Within r²SCAN, Ti2SnO6 (space group P42/mnm) is found to have a weighted surface energy γ̄ (Wulff shape) of 0.942 J/m², a largest {hkl} Wulff area fraction of 66 %, a flatness of the Wulff construction of 1, an elongation ratio of the Wulff shape of 1.75, a sphericity (Wulff construction) of 0.85 and a ΔE_f (5 nm particle) of -2.721 eV atom⁻¹.
Within r²SCAN, Ti2AlSi3 (space group Amm2) is found to have a weighted surface energy γ̄ (Wulff shape) of 1.78 J/m², a largest {hkl} Wulff area fraction of 34.5 %, a flatness of the Wulff construction of 1.05, an elongation ratio of the Wulff shape of 1.1, a sphericity (Wulff construction) of 0.95 and a ΔE_f (5 nm particle) of -0.348 eV atom⁻¹.
Within r²SCAN+rVV10, Ag2ZnSiTe4 (space group I-42m) (remark: with most of the surface rearranged) is found to have a weighted surface energy γ̄ (Wulff shape) of 0.41 J/m², a largest {hkl} Wulff area fraction of 38 %, a flatness of the Wulff construction of 1.039, an elongation ratio of the Wulff shape of 1, a sphericity (Wulff construction) of 0.95 and a ΔE_f (5 nm particle) of -0.067 eV atom⁻¹.
Sc5SbTe4 (space group R-3m) was studied in r²SCAN+rVV10, where its weighted surface energy γ̄ (Wulff shape) equals 0.88 J/m², its largest {hkl} Wulff area fraction equals 44 %, its flatness of the Wulff construction equals 1, its elongation ratio of the Wulff shape equals 1.16, its sphericity (Wulff construction) equals 0.93 and its ΔE_f (5 nm particle) equals -1.153 eV atom⁻¹.
SnLa4Te3 (space group Pm-3m) was studied in r²SCAN+rVV10, where its weighted surface energy γ̄ (Wulff shape) equals 0.64 J/m², its flatness of the Wulff construction equals 1, its elongation ratio of the Wulff shape equals 1 and its ΔE_f (5 nm particle) equals -1.464 eV atom⁻¹.
magnesium cyanamide (space group I-42d) was studied in r²SCAN, where its weighted surface energy γ̄ (Wulff shape) equals 0.70 J/m², its largest {hkl} Wulff area fraction equals 40 %, its flatness of the Wulff construction equals 1, its elongation ratio of the Wulff shape equals 2.134, its sphericity (Wulff construction) equals 0.88 and its ΔE_f (5 nm particle) equals -0.578 eV atom⁻¹.
Within r²SCAN, YTOS (space group I4/mmm) is found to have a weighted surface energy γ̄ (Wulff shape) of 0.63 J/m², a largest {hkl} Wulff area fraction of 56 %, a flatness of the Wulff construction of 2.93, an elongation ratio of the Wulff shape of 1, a sphericity (Wulff construction) of 0.76 and a ΔE_f (5 nm particle) of -3.106 eV atom⁻¹.
Within r²SCAN, HfZn (space group Cmcm) is found to have a weighted surface energy γ̄ (Wulff shape) of 1.79 J/m², a largest {hkl} Wulff area fraction of 41 %, a flatness of the Wulff construction of 1.04, an elongation ratio of the Wulff shape of 1.02, a sphericity (Wulff construction) of 0.95 and a ΔE_f (5 nm particle) of 0.036 eV atom⁻¹.
Within r²SCAN, FeCo5 (space group Cmmm) (face: (1 9 1)) is found to have a weighted surface energy γ̄ (Wulff shape) of 2.60 J/m², a largest {hkl} Wulff area fraction of 38 %, a flatness of the Wulff construction of 1.01, an elongation ratio of the Wulff shape of 1.03, a sphericity (Wulff construction) of 0.96 and a ΔE_f (5 nm particle) of 0.210 eV atom⁻¹.
Within GGA-PBEsol, Ni2Ca3Ge3 (space group Cmcm) is found to have a weighted surface energy γ̄ (Wulff shape) of 0.88 J/m², a largest {hkl} Wulff area fraction of 32 %, a flatness of the Wulff construction of 1.25, an elongation ratio of the Wulff shape of 1.25, a sphericity (Wulff construction) of 0.90 and a ΔE_f (5 nm particle) of -0.461 eV atom⁻¹.
Sc3Se (space group Pnma) was studied in r²SCAN+rVV10, where its weighted surface energy γ̄ (Wulff shape) equals 1.31 J/m², its largest {hkl} Wulff area fraction equals 15 %, its flatness of the Wulff construction equals 1.005, its elongation ratio of the Wulff shape equals 1.04, its sphericity (Wulff construction) equals 0.97 and its ΔE_f (5 nm particle) equals -0.696 eV atom⁻¹.
Within r²SCAN, CrB-type nickel monoboride is found to have a weighted surface energy γ̄ (Wulff shape) of 1.81 J/m², a largest {hkl} Wulff area fraction of 57 %, a flatness of the Wulff construction of 1.08, an elongation ratio of the Wulff shape of 1.12, a sphericity (Wulff construction) of 0.92 and a ΔE_f (5 nm particle) of -0.128 eV atom⁻¹.
Within r²SCAN, K2Hf3Se6 (space group P-31m) (remark: with most of the surface rearranged) is found to have a weighted surface energy γ̄ (Wulff shape) of 0.33 J/m², a largest {hkl} Wulff area fraction of 65 %, a flatness of the Wulff construction of 1.061, an elongation ratio of the Wulff shape of 1, a sphericity (Wulff construction) of 0.87 and a ΔE_f (5 nm particle) of -1.471 eV atom⁻¹.
Sc3CO2 (space group Immm) was studied in r²SCAN, where its weighted surface energy γ̄ (Wulff shape) equals 1.37 J/m², its flatness of the Wulff construction equals 1.075, its elongation ratio of the Wulff shape equals 1.01, its sphericity (Wulff construction) equals 0.83 and its ΔE_f (5 nm particle) equals -2.416 eV atom⁻¹.
Within r²SCAN, Cu2Pd3Ca (space group P6/mmm) (face: (0 0 1)) is found to have a weighted surface energy γ̄ (Wulff shape) of 1.41 J/m², a largest {hkl} Wulff area fraction of 28 %, a flatness of the Wulff construction of 1, an elongation ratio of the Wulff shape of 1.13, a sphericity (Wulff construction) of 0.98 and a ΔE_f (5 nm particle) of -0.190 eV atom⁻¹.
Within r²SCAN+rVV10, Ca2MgZn3 (space group R-3m) is found to have a weighted surface energy γ̄ (Wulff shape) of 0.906 J/m², a flatness of the Wulff construction of 1, an elongation ratio of the Wulff shape of 1.12, a sphericity (Wulff construction) of 0.98 and a ΔE_f (5 nm particle) of -0.064 eV atom⁻¹.
Within r²SCAN, Sc3SbSe2 (space group R-3m) is found to have a weighted surface energy γ̄ (Wulff shape) of 0.759 J/m², a largest {hkl} Wulff area fraction of 54 %, a flatness of the Wulff construction of 1, an elongation ratio of the Wulff shape of 1.28, a sphericity (Wulff construction) of 0.90 and a ΔE_f (5 nm particle) of -1.422 eV atom⁻¹.
Within r²SCAN+rVV10, post-perovskite IrNaO3 is found to have a weighted surface energy γ̄ (Wulff shape) of 1.19 J/m², a largest {hkl} Wulff area fraction of 31 %, a flatness of the Wulff construction of 1.3, an elongation ratio of the Wulff shape of 1.25, a sphericity (Wulff construction) of 0.92 and a ΔE_f (5 nm particle) of -1.113 eV atom⁻¹.
Within r²SCAN+rVV10, Sn5Te6 (space group C2/m) is found to have a weighted surface energy γ̄ (Wulff shape) of 0.336 J/m², a largest {hkl} Wulff area fraction of 31 %, a flatness of the Wulff construction of 1.02, an elongation ratio of the Wulff shape of 1.08, a sphericity (Wulff construction) of 0.94 and a ΔE_f (5 nm particle) of -0.164 eV atom⁻¹.
Within r²SCAN, ZrGe2O6 (space group Pbcn) is found to have a weighted surface energy γ̄ (Wulff shape) of 1.32 J/m², a largest {hkl} Wulff area fraction of 63 %, a flatness of the Wulff construction of 1.053, an elongation ratio of the Wulff shape of 1.02, a sphericity (Wulff construction) of 0.93 and a ΔE_f (5 nm particle) of -2.333 eV atom⁻¹.
Experimentally, GaP (F-43m) has a surface energy of 2.6 J/m² (single crystal, (100) face, indentation bend fracture). wurtzite GaP (space group P63mc) was studied in GGA-PBEsol, where its weighted surface energy γ̄ (Wulff shape) equals 0.85 J/m², its largest {hkl} Wulff area fraction equals 40.3 % and its flatness of the Wulff construction equals 1.
Within r²SCAN+rVV10, GaSc5Te4 (space group Cmcm) (remark: with most of the surface rearranged) is found to have a weighted surface energy γ̄ (Wulff shape) of 0.87 J/m², a largest {hkl} Wulff area fraction of 33 %, a flatness of the Wulff construction of 1.013, an elongation ratio of the Wulff shape of 1.22, a sphericity (Wulff construction) of 0.93 and a ΔE_f (5 nm particle) of -0.979 eV atom⁻¹.
Within r²SCAN, Sc2MgCu3 (space group P4/mmm) is found to have a weighted surface energy γ̄ (Wulff shape) of 1.32 J/m², a flatness of the Wulff construction of 1.052, an elongation ratio of the Wulff shape of 1, a sphericity (Wulff construction) of 0.94 and a ΔE_f (5 nm particle) of -0.025 eV atom⁻¹.
Within GGA-PBEsol, TiMg (space group Cmme) is found to have a weighted surface energy γ̄ (Wulff shape) of 1.33 J/m², a largest {hkl} Wulff area fraction of 26 %, a flatness of the Wulff construction of 1.229, an elongation ratio of the Wulff shape of 1.04, a sphericity (Wulff construction) of 0.93 and a ΔE_f (5 nm particle) of 0.241 eV atom⁻¹.
Within r²SCAN, AlB2-type HfB2 (space group P6/mmm) is found to have a weighted surface energy γ̄ (Wulff shape) of 3.18 J/m², a flatness of the Wulff construction of 1.02, an elongation ratio of the Wulff shape of 1, a sphericity (Wulff construction) of 0.94 and a ΔE_f (5 nm particle) of -0.819 eV atom⁻¹.
Gd2O2Te (space group I4/mmm) (face: (0 0 1)) was studied in r²SCAN, where its weighted surface energy γ̄ (Wulff shape) equals 0.81 J/m², its largest {hkl} Wulff area fraction equals 45 %, its flatness of the Wulff construction equals 1.394, its elongation ratio of the Wulff shape equals 1, its sphericity (Wulff construction) equals 0.90 and its ΔE_f (5 nm particle) equals -3.055 eV atom⁻¹.
InCo2Th2 (space group P4/mbm) was studied in r²SCAN+rVV10, where its weighted surface energy γ̄ (Wulff shape) equals 1.449 J/m², its largest {hkl} Wulff area fraction equals 42 %, its flatness of the Wulff construction equals 1.05, its elongation ratio of the Wulff shape equals 1, its sphericity (Wulff construction) equals 0.95 and its ΔE_f (5 nm particle) equals -0.015 eV atom⁻¹.
Within r²SCAN+rVV10, Co5Fe4 (space group I4/mmm) is found to have a weighted surface energy γ̄ (Wulff shape) of 3.10 J/m², a flatness of the Wulff construction of 1.03, an elongation ratio of the Wulff shape of 1 and a ΔE_f (5 nm particle) of 0.077 eV atom⁻¹.
Co2Fe8Ge (space group P-1) was studied in r²SCAN, where its weighted surface energy γ̄ (Wulff shape) equals 2.376 J/m², its flatness of the Wulff construction equals 1.03, its elongation ratio of the Wulff shape equals 1.02, its sphericity (Wulff construction) equals 0.96 and its ΔE_f (5 nm particle) equals 0.117 eV atom⁻¹.
Sn2Pt3 (space group P6_3/mmc) was studied in r²SCAN, where its weighted surface energy γ̄ (Wulff shape) equals 0.853 J/m², its largest {hkl} Wulff area fraction equals 39 %, its flatness of the Wulff construction equals 1.3, its elongation ratio of the Wulff shape equals 1, its sphericity (Wulff construction) equals 0.93 and its ΔE_f (5 nm particle) equals -0.276 eV atom⁻¹.
Within r²SCAN, Ir2NbTi3 (space group P4/mmm) is found to have a weighted surface energy γ̄ (Wulff shape) of 2.15 J/m², a flatness of the Wulff construction of 1, an elongation ratio of the Wulff shape of 1.09, a sphericity (Wulff construction) of 0.95 and a ΔE_f (5 nm particle) of -0.397 eV atom⁻¹.
Within r²SCAN, GaTa4Si (space group P4/nbm) is found to have a weighted surface energy γ̄ (Wulff shape) of 2.63 J/m², a flatness of the Wulff construction of 1.122, an elongation ratio of the Wulff shape of 1, a sphericity (Wulff construction) of 0.96 and a ΔE_f (5 nm particle) of -0.119 eV atom⁻¹.